DFT results

1. CuBiO2 (R-3m): DFT-LDA V/N 12.6 Å³ per atom